Calculated properties

carbon [Fd-3m], nitrogen impurity on a carbon site at a pure-edge Lomer dislocation, Burgers vector 1/2⟨110⟩, line along ⟨110⟩, glide plane (001), core structure: 5/7 ring, one defect per 10.1 Å of line by r2SCAN (remark: the crystal between the cell's cores is strongly sheared) -> distance between nitrogen and its closest atom in the bulk, charge +1 1.56 Å, Löwdin atomic charge on N in the bulk (q = +1) 0.00 e